Computed values

β-sodium disulfide (P63/mmc), +3% (0001) biaxial strain, out-of-plane dimension fixed by PBE+D3(BJ) → strain energy per atom 8.517 meV atom⁻¹, average of the two in-plane principal stresses (tension taken as positive) 2.254 GPa
bcc iron by PBE → Debye temperature from elastic wave velocities 486.3 K [observed: Debye temperature = 470 K (α (bcc), ferromagnetic)]